Simulation summary

amorphous 5:1:3 indium-gallium-zinc oxide, O atom (neighbours Ga at 1.81 Å (which has 4 O), Zn at 1.92 Å (4 O), In at 2.11 Å (5 O); 2.8 Å from the defect) at an O vacancy (charge 0; the missing O was bonded to 2 In, 1 Ga and 1 Zn; nearest metals Ga at 1.8 Å, In at 2.1 Å, In at 2.1 Å, Zn at 2.5 Å and Ga at 3.5 Å), convolved with a 1 eV broadening function, energies calibrated on the observed peak of ZnO / LAK with a full core hole on r2SCAN geometries (remark: such values missed their lab check; a learned potential made the glass) / leading-edge position of the O K-edge XAS at σ_abs = 0.25 Mb: 531.84 eV / center of gravity of the O K-edge absorption from 528 to 548 eV: 538.63 eV / energy of the 1st of 3 peaks in the oxygen K-edge X-ray absorption spectrum: 532.8 eV / hν at the 2nd of 3 O K-edge absorption maxima: 534.2 eV / position of the 3rd of 3 oxygen K-edge X-ray absorption peaks: 537.4 eV
non-crystalline Ga₂O₃, O atom (neighbours Ga at 1.85 Å (which has 4 O), Ga at 1.85 Å (4 O), Ga at 2.25 Å (5 O)), pristine, quenched model 1, 1 eV broadening, energies calibrated against the measured ZnO peak / LAK with a full core hole on r2SCAN geometries (remark: such values missed their lab check; a learned potential made the glass) / leading-edge position of the O K-edge XAS at σ_abs = 0.25 Mb: 532.36 eV / center of gravity of the O K-edge absorption from 528 to 548 eV: 538.38 eV / energy of the 1st of 3 peaks in the oxygen K-edge X-ray absorption spectrum: 533.6 eV / hν at the 2nd of 3 O K-edge absorption maxima: 535.9 eV / position of the 3rd of 3 oxygen K-edge X-ray absorption peaks: 544.1 eV
amorphous InGaZnO₄ generated with a cooling rate of 3 K/ps, O atom (neighbours Ga at 1.87 Å (which has 4 O), Zn at 1.99 Å (4 O), In at 2.04 Å (5 O)), pristine, quenched model 2, 1 eV broadening, energies calibrated against the measured ZnO peak / r2SCAN with half a core hole (remark: such values missed their lab check; a learned potential made the glass) / leading-edge position of the O K-edge XAS at σ_abs = 0.25 Mb: 531.50 eV / center of gravity of the O K-edge absorption from 528 to 548 eV: 538.63 eV / energy of the 1st of 2 peaks in the oxygen K-edge X-ray absorption spectrum: 535.7 eV / hν at the 2nd of 2 O K-edge absorption maxima: 544.4 eV
amorphous 2:1:2 indium-gallium-zinc oxide, O atom (neighbours Zn at 2.03 Å (which has 4 O), In at 2.09 Å (5 O), In at 2.12 Å (5 O), In at 2.34 Å (6 O); 2.43 Å from the defect) at an O vacancy (charge +2; the missing O was bonded to 2 In and 2 Zn; nearest metals In at 2.4 Å, Zn at 2.7 Å, In at 2.8 Å, Zn at 3.2 Å and In at 3.6 Å), convolved with a 1 eV broadening function, energies calibrated on the observed peak of ZnO / LAK with a full core hole on r2SCAN geometries (remark: such values missed their lab check; a learned potential made the glass; includes a lasting rearrangement of the glass) / leading-edge position of the O K-edge XAS at σ_abs = 0.25 Mb: 531.58 eV / center of gravity of the O K-edge absorption from 528 to 548 eV: 538.29 eV / energy of the 1st of 2 peaks in the oxygen K-edge X-ray absorption spectrum: 534.7 eV / hν at the 2nd of 2 O K-edge absorption maxima: 537.2 eV
amorphous 3:1:2 indium-gallium-zinc oxide, O atom (neighbours Zn at 1.96 Å (which has 5 O), In at 2.05 Å (5 O), In at 2.07 Å (5 O)), pristine, quenched model 4, 1 eV broadening, energies calibrated against the measured ZnO peak / r2SCAN with a full core hole (remark: such values missed their lab check; a learned potential made the glass) / leading-edge position of the O K-edge XAS at σ_abs = 0.25 Mb: 531.02 eV / center of gravity of the O K-edge absorption from 528 to 548 eV: 538.52 eV / energy of the 1st of 3 peaks in the oxygen K-edge X-ray absorption spectrum: 532.2 eV / hν at the 2nd of 3 O K-edge absorption maxima: 534.7 eV / position of the 3rd of 3 oxygen K-edge X-ray absorption peaks: 539.8 eV
amorphous 3:1:1 indium-gallium-zinc oxide, O atom (neighbours Zn at 1.93 Å (which has 4 O), Zn at 1.94 Å (4 O), Zn at 1.96 Å (4 O), In at 2.09 Å (5 O); 2.98 Å from the defect) at an O vacancy (charge +2; the missing O was bonded to 2 In and 2 Zn; nearest metals Zn at 2.2 Å, Zn at 2.7 Å, In at 2.9 Å, Ga at 3.1 Å and Ga at 3.1 Å), convolved with a 1 eV broadening function, energies calibrated on the observed peak of ZnO / LAK with a full core hole on r2SCAN geometries (remark: such values missed their lab check; a learned potential made the glass) / leading-edge position of the O K-edge XAS at σ_abs = 0.25 Mb: 531.97 eV / center of gravity of the O K-edge absorption from 528 to 548 eV: 538.70 eV / energy of the 1st of 3 peaks in the oxygen K-edge X-ray absorption spectrum: 533.2 eV / hν at the 2nd of 3 O K-edge absorption maxima: 535.4 eV / position of the 3rd of 3 oxygen K-edge X-ray absorption peaks: 541.9 eV
amorphous 1:1:4 indium-gallium-zinc oxide, O atom (neighbours Ga at 1.82 Å (which has 4 O), Zn at 1.89 Å (4 O), Zn at 1.94 Å (4 O)), pristine, quenched model 4, 1 eV broadening, energies calibrated against the measured ZnO peak / LAK with a full core hole on r2SCAN geometries (remark: such values missed their lab check; a learned potential made the glass) / leading-edge position of the O K-edge XAS at σ_abs = 0.25 Mb: 532.06 eV / center of gravity of the O K-edge absorption from 528 to 548 eV: 538.73 eV / energy of the 1st of 2 peaks in the oxygen K-edge X-ray absorption spectrum: 536.6 eV / hν at the 2nd of 2 O K-edge absorption maxima: 539.1 eV
amorphous 10:1:1 indium-gallium-zinc oxide, O atom (neighbours Zn at 1.94 Å (which has 4 O), In at 2.03 Å (4 O), In at 2.03 Å (6 O)), defect-free, quenched sample 4, rearranged to a lower-energy structure, broadened by 1 eV, energy axis aligned to the experimental ZnO peak / r2SCAN with half a core hole (remark: such values missed their lab check; a learned potential made the glass) / leading-edge position of the O K-edge XAS at σ_abs = 0.25 Mb: 531.22 eV / center of gravity of the O K-edge absorption from 528 to 548 eV: 538.48 eV / energy of the 1st of 2 peaks in the oxygen K-edge X-ray absorption spectrum: 533.5 eV / hν at the 2nd of 2 O K-edge absorption maxima: 536.2 eV
amorphous 1:3:6 indium-gallium-zinc oxide, O atom (neighbours Ga at 1.87 Å (which has 4 O), Zn at 1.90 Å (4 O), Zn at 1.95 Å (4 O), Zn at 2.21 Å (4 O)), pristine, quenched model 3, 1 eV broadening, energies calibrated against the measured ZnO peak / r2SCAN with half a core hole (remark: such values missed their lab check; a learned potential made the glass) / leading-edge position of the O K-edge XAS at σ_abs = 0.25 Mb: 532.93 eV / center of gravity of the O K-edge absorption from 528 to 548 eV: 538.97 eV / energy of the 1st of 2 peaks in the oxygen K-edge X-ray absorption spectrum: 534.8 eV / hν at the 2nd of 2 O K-edge absorption maxima: 537.6 eV
In-Zn-O in the amorphous phase (In:Zn at. ratio 1:3), O atom (neighbours Zn at 1.94 Å (which has 4 O), Zn at 2.02 Å (5 O), Zn at 2.03 Å (4 O), Zn at 2.07 Å (4 O)), pristine, quenched model 2, 1 eV broadening, energies calibrated against the measured ZnO peak / r2SCAN with half a core hole (remark: such values missed their lab check; a learned potential made the glass) / leading-edge position of the O K-edge XAS at σ_abs = 0.25 Mb: 531.94 eV / center of gravity of the O K-edge absorption from 528 to 548 eV: 538.70 eV / energy of the 1st of 3 peaks in the oxygen K-edge X-ray absorption spectrum: 534.6 eV / hν at the 2nd of 3 O K-edge absorption maxima: 537.5 eV / position of the 3rd of 3 oxygen K-edge X-ray absorption peaks: 546.5 eV
non-crystalline In₂O₃, O atom (neighbours In at 2.06 Å (which has 5 O), In at 2.26 Å (6 O), In at 2.33 Å (6 O), In at 2.37 Å (6 O)), pristine, quenched model 3, 1 eV broadening, energies calibrated against the measured ZnO peak / LAK with a full core hole on r2SCAN geometries (remark: such values missed their lab check; a learned potential made the glass) / leading-edge position of the O K-edge XAS at σ_abs = 0.25 Mb: 531.34 eV / center of gravity of the O K-edge absorption from 528 to 548 eV: 538.03 eV / energy of the 1st of 3 peaks in the oxygen K-edge X-ray absorption spectrum: 533.3 eV / hν at the 2nd of 3 O K-edge absorption maxima: 537.6 eV / position of the 3rd of 3 oxygen K-edge X-ray absorption peaks: 545.1 eV
amorphous In-Zn oxide (In:Zn = 1:1), O atom (neighbours Zn at 1.92 Å (which has 4 O), Zn at 1.96 Å (4 O), Zn at 2.04 Å (5 O), In at 2.21 Å (5 O)), defect-free, quenched sample 4, 1 eV broadening, energy scale calibrated to ZnO's measured peak / r2SCAN with half a core hole (remark: such values missed their lab check; a learned potential made the glass) / leading-edge position of the O K-edge XAS at σ_abs = 0.25 Mb: 531.44 eV / center of gravity of the O K-edge absorption from 528 to 548 eV: 538.88 eV / energy of the 1st of 3 peaks in the oxygen K-edge X-ray absorption spectrum: 534.3 eV / hν at the 2nd of 3 O K-edge absorption maxima: 536.8 eV / position of the 3rd of 3 oxygen K-edge X-ray absorption peaks: 541.3 eV